C12H12Br4CuN2 (P-1) by r2SCAN+rVV10 -> field gradient Vzz (N) -5.35 ×10²¹ V/m², field gradient's asymmetry (N) 0.13, quadrupole coupling size (N) 2.64 MHz, highest NQR line (N) 2.07 MHz, field gradient Vzz (Cu) -3.99 ×10²¹ V/m², field gradient's asymmetry (Cu) 0.14
Au2Ca3Sn2 (C2/m) by DFT-r2SCAN -> elastic constant (C44) 32.8 GPa, elastic constant (C55) 29.6 GPa, elastic constant (C66) 19.1 GPa, elastic constant (C15) 7.1 GPa, elastic constant (C25) 9.2 GPa, elastic constant (C35) 10.5 GPa
B2NbO6Tl (Pna2_1) by DFT-r2SCAN -> mean Bader basin volume (Tl) 30.0 Å³, mean Bader basin volume (Nb) 9.1 Å³, mean Bader basin volume (B) 1.6 Å³, mean Bader basin volume (O) 15.8 Å³
Sr2Cu4Sn3Ge (P-4m2) by DFT-HSE06 -> theoretical band gap 0.0 eV